Compound & System & Functional & Dipole moment [D] \\
\hline
gaseous ZrF(NMe2)2 & name: bis(dimethylamido)fluorozirconium & ωB97M-V without VV10//ωB97X-D3(BJ) & 2.38 \\
gaseous NHEt & name: ethylaminyl radical & ωB97M-V without VV10//ωB97X-D3(BJ) & 1.91 \\